TASK on r2SCAN geometries predicts that Si3Ge (P-4m2) with P on 1.04% of the Si sites (3.8×10²⁰ cm⁻³) (ordered alloy, periodic array of neutral dopants, site beside 4 Si, at the undoped r2SCAN lattice, site symmetry -42m, no spin-orbit coupling) (remark: not checked against measurements; another form is close in energy, and other methods may prefer it) has an E_F − E_C (rigid-band approximation, undoped host at the same electron concentration) of 0.347 eV and a D(E_F) for rigid bands of the pure host at matched electron density of 2.8e+21 per eV per cm³. LAK on r2SCAN geometries predicts that Cl-doped anatase TiO₂ (I41/amd) with 0.781% of the O sites substituted (4.6×10²⁰ cm⁻³) (periodic array of neutral dopants, at the undoped r2SCAN lattice, site symmetry m, no spin-orbit coupling) (remark: not checked against measurements; another form is close in energy, and other methods may prefer it) has a Fermi level position above the CBM of 0.197 eV. LAK on r2SCAN geometries gives rhombohedral (R3m) InGaZnO₄ in which 6.25% of the Zn is replaced by Y ([Y] = 7.7×10²⁰ cm⁻³) (crystal with Ga and Zn in separate layers, periodic array of neutral dopants, at the undoped r2SCAN lattice, no spin-orbit coupling) (remark: not checked against measurements) an E_F − E_CBM of the pure host at equal electron concentration with a homogeneous compensating background charge of 0.973 eV. DFT (r2SCAN) gives Ia-3 In₂O₃ containing 1.9×10²¹ P atoms/cm³ in place of 6.25% of the In atoms (periodic array of neutral dopants, site beside 6 O, at the undoped r2SCAN lattice, site symmetry 2, no spin-orbit coupling) (remark: not checked against measurements; the host is distorted throughout the cell) an E_F − E_CBM of the pure host at equal electron concentration with a homogeneous compensating background charge of 2.331 eV. TASK on r2SCAN geometries gives cubic SrTiO₃ (Pm-3m) with a 6.25% W fraction on the Ti sublattice (1.0×10²¹ cm⁻³) (periodic array of neutral dopants, at the undoped r2SCAN lattice, no spin-orbit coupling) (remark: not checked against measurements) an E_F − E_C (rigid-band approximation, undoped host at the same electron concentration) of 0.203 eV and a D(E_F) for rigid bands of the pure host at matched electron density of 1.7e+22 per eV per cm³. DFT (r2SCAN) predicts that P6_3mc ZnO with a substitutional Nb_Zn concentration of 5.9×10²⁰ cm⁻³ (1.39% of Zn sites) (periodic array of neutral dopants, at the undoped r2SCAN lattice, site symmetry m, no spin-orbit coupling) (remark: not checked against measurements; another form is close in energy, and other methods may prefer it) has an E_F − E_CBM of the pure host at equal electron concentration with a homogeneous compensating background charge of 1.222 eV. TASK on r2SCAN geometries predicts that P6_3mc ZnO with a substitutional La_Zn concentration of 5.9×10²⁰ cm⁻³ (1.39% of Zn sites) (periodic array of neutral dopants, at the undoped r2SCAN lattice, no spin-orbit coupling) (remark: not checked against measurements) has an E_F − E_C (rigid-band approximation, undoped host at the same electron concentration) of 0.789 eV and a D(E_F) for rigid bands of the pure host at matched electron density of 1.4e+21 per eV per cm³. DFT (r2SCAN) predicts that Ce-doped Zn₂SnO₄ (P₄₁₂₂) with 3.12% of the Zn sites substituted (7.7×10²⁰ cm⁻³) (periodic array of neutral dopants, site beside 4 O, at the undoped r2SCAN lattice, no spin-orbit coupling) (remark: not checked against measurements; the relaxation didn't fully converge) has an E_F − E_C (rigid-band approximation, undoped host at the same electron concentration) of 0.966 eV and a D(E_F) for rigid bands of the pure host at matched electron density of 1.5e+21 per eV per cm³.